RPBE//rev-vdW-DF2 gives Si2H6(ads) → 2 SiH3(ads) on Mo(110) with 3.6 preadsorbed Br atoms per nm² (surface cell area 1.12 nm²) (remark: an adsorbed state may be short-lived; the barrier may be far too high, as the path may not begin at the reactant's lowest pose; only an estimate, as no saddle converged) a transition-state energy relative to the separately adsorbed products of 0.80 eV. rev-vdW-DF2 predicts that the loss of one H atom from adsorbed H2O to the Ir(211) surface, leaving OH* and H*, at a fluorine precoverage of 14.6 atoms per nm² (surface cell area 1.09 nm²) (remark: this method missed its lab check on clean surfaces' barriers; the layer rearranges into a lower form than its reference; the layer rearranges into a higher form than its reference, and a lower one may exist; the layer has a lower arrangement that the search missed; the barrier may be too high, as the path starts above the reactants' lowest state) has a transition-state energy relative to the separately adsorbed products of 0.78 eV. rev-vdW-DF2 predicts that the reaction BH3* + F* → BH2* + HF* on Ru(0001) precovered with 11.8 F per nm² (1.02 nm² cell) (remark: this method missed its lab check on clean surfaces' barriers; an adsorbed state may be short-lived; only an estimate, as no saddle converged) has a transition-state energy relative to the separately adsorbed products of 2.42 eV.